DFT results

Task: estimate the LDA result for a neutral Se vacancy (site 2 of 5) in Ga8Se5S3 [P3m1] (48-atom cell, from the pure elements) (remark: doubtful: it includes the strain energy of another functional's geometry).
Answer: ΔE_f 2.7 eV

Q: What does GAM give for a neutral P vacancy in Al5N4P [I-4m2] (50-atom cell, from the pure elements) (remark: doubtful: it includes the strain energy of another functional's geometry)?
A: The ΔE_f is -0.8 eV.

Q: What does SOGGA give for a neutral Sn vacancy in a sheet of NbSn2S6 (36-atom cell, from the pure elements) (remark: doubtful: it includes the strain energy of another functional's geometry)?
A: The ΔE_f is 4.1 eV.

Q: What does r2SCAN give for the neutral v_Au defect (4-fold site) in Ba2Au3Ga4Ge [P-4m2, tetragonal] (30-atom cell, chemical potentials of the pure elements)?
A: The ΔE_f is 0.8 eV.

Q: What does PBEsol give for the neutral v_Ag defect (next to 7 Ag, 2 Au and 2 Sn) in Au3Ag7Sn [P3m1, trigonal] (33-atom cell, chemical potentials of the pure elements)?
A: The ΔE_f is 0.6 eV.

Q: What does r²SCAN+D3(BJ) give for the neutral v_Hf defect (4-fold site) in HfSnS3Te [Cm, monoclinic] (24-atom cell, chemical potentials of the pure elements)?
A: The ΔE_f is 5.8 eV.

Task: estimate the PBEsol result for a neutral Ir interstitial in IrGe4 [C2/c] (30-atom cell, Ir-rich).
Answer: ΔE_f 0.2 eV

Task: estimate the BEEF-vdW result for the neutral Mn_Ga defect in Ti2MnRh2CuGa2 [P-4m2, tetragonal] (32-atom cell, chemical potentials of the pure elements) (remark: doubtful: it includes the strain energy of another functional's geometry).
Answer: ΔE_f 1.3 eV

Q: What does r2SCAN give for a neutral Al interstitial in Li5AlS4 [P21/m] (40-atom cell, from the pure elements)?
A: The ΔE_f is 4.9 eV.

Task: estimate the HSE06 result for the neutral v_Ni defect (16-fold site) in MgNi3 [P-4m2, tetragonal] (supercell size: 24 atoms, chemical potential limit: Mg-rich) (remark: doubtful: it includes the strain energy of another functional's geometry).
Answer: ΔE_f 0.9 eV

Q: What does LDA give for the neutral C_i defect in Mg2YSnN [P4/mmm, tetragonal] (30-atom cell, chemical potentials of the pure elements) (remark: doubtful: it includes the strain energy of another functional's geometry)?
A: The ΔE_f is 2.7 eV.

Task: estimate the LDA result for the neutral Te_i defect in Cd3ZnSe2Te2 [Pmm2, orthorhombic] (32-atom cell, chemical potentials of the pure elements) (remark: doubtful: it includes the strain energy of another functional's geometry).
Answer: ΔE_f 0.9 eV

Task: estimate the r²SCAN+rVV10 result for a neutral Ti vacancy (site 2 of 2) in Ti3FeS6 [P-31c] (40-atom cell, from the pure elements) (remark: doubtful: it includes the strain energy of another functional's geometry).
Answer: ΔE_f 4.4 eV

Task: estimate the r2SCAN result for the neutral v_Br defect in Tl2WCl4Br2 [C2/m, monoclinic] (36-atom cell, chemical potentials of the pure elements).
Answer: ΔE_f 2.9 eV

Task: estimate the PBEsol result for the neutral v_In defect (site 4 of 6) in In2NP [P3m1, trigonal] (36-atom cell, chemical potentials of the pure elements) (remark: doubtful).
Answer: ΔE_f 4.3 eV

Q: What does SCAN+rVV10 give for the neutral v_Mg defect in MgYAu4Al2 [R-3m, rhombohedral] (32-atom cell, chemical potentials of the pure elements) (remark: doubtful: it includes the strain energy of another functional's geometry)?
A: The ΔE_f is 1.4 eV.

Q: What does HSE06 give for a neutral Zn vacancy (8-fold site) in CaCu2Zn9 [P6/mmm] (36-atom cell, from the pure elements) (remark: doubtful: it includes the strain energy of another functional's geometry)?
A: The ΔE_f is 0.9 eV.

Q: What does HSE06+D3(BJ) give for the neutral Bi_Sb defect (site 1 of 5) in BiSb5Te9 [P3m1, trigonal] (45-atom cell, chemical potentials of the pure elements) (remark: doubtful: it includes the strain energy of another functional's geometry)?
A: The ΔE_f is -0.4 eV.

Task: estimate the PET-MAD-S 1.6 (machine-learned potential) result for a neutral Hf vacancy (site 2 of 2) in Hf3Zr2C5 [I4/mmm] (50-atom cell, from the pure elements).
Answer: ΔE_f 9.1 eV

Q: What does PBEsol give for the neutral v_Zn defect (site 1 of 2) in MnNiZn6 [P4/mmm, tetragonal] (32-atom cell, chemical potentials of the pure elements)?
A: The ΔE_f is 1.2 eV.

Q: What does HSE06 give for the neutral v_Ir defect (14-fold site) in Sc2Ir5P2 [P4/mmm, tetragonal] (36-atom cell, chemical potentials of the pure elements) (remark: doubtful: it includes the strain energy of another functional's geometry)?
A: The ΔE_f is 2.1 eV.

Task: estimate the r2SCAN result for the neutral v_B defect in YPd3AuB [P-31m, trigonal] (36-atom cell, chemical potentials of the pure elements).
Answer: ΔE_f 0.2 eV

Q: What does LDA give for the neutral v_Fe defect in a sheet of FePd2O6 (36-atom cell, chemical potentials of the pure elements) (remark: doubtful: it includes the strain energy of another functional's geometry)?
A: The ΔE_f is 6.6 eV.

Task: estimate the HSE06 result for the neutral Cu_Ta defect in TaRhCu4 [F-43m, cubic] (24-atom cell, chemical potentials of the pure elements) (remark: doubtful: it includes the strain energy of another functional's geometry).
Answer: ΔE_f 1.8 eV